First-principles data

strontium-intercalated graphite (SrC₆), (0001) surface plane, terminated by 6 C, with Sr beneath
functional: r2SCAN
work function: 3.56 eV